Crystal  Space group  expt.  Functional  Computed energy gap [eV]
cubic Ta4Ir4Sr3Ba4KO24  P-43m, no. 215  -  r2SCAN  0.00
AsS  Pbcn  AsS (realgar, P21/c): band gap 2.5 eV  HSE06  1.21